Simulation summary

| Crystal | Symmetry | System | Method | Remark | Specific surface energy [J m⁻²] |
|---|---|---|---|---|---|
| alpha-ThSi2-type lanthanum disilicide(100) | - | 8.7 Å thick | GGA-PBE | - | 1.02 |
| C54 titanium disilicide(010) | Fddd | 10.2 Å thick | MACE-MPA-0 (machine-learned potential) | - | 2.00 |
| trigonal MgGeN2 (magnesium germanium nitride) | P3m1 | (11-20) facet, 9.6 Å thick | GGA-PBEsol | - | 1.15 |
| rhombohedral GaF3 (gallium fluoride) | R-3c | (10-10) facet, 4.3 Å thick | SevenNet-0 (machine-learned potential) | - | 0.33 |
| AgCuZn2 | P4/mmm | (110) surface, 6.4 Å film | GGA-PBE | - | 0.96 |
| monoclinic VPtNi(001) | C2/c | 4.3 Å thick | AM05 | doubtful: it includes the strain energy of another functional's geometry | 2.22 |
| trigonal CuInO2 (copper indium oxide) | P3m1 | (11-20) facet, 5.2 Å thick | SevenNet-0 (machine-learned potential) | - | 0.41 |
| NbWMo2 | Cmmm | (010) surface, 4.5 Å film | PET-OMat-S (machine-learned potential) | - | 2.65 |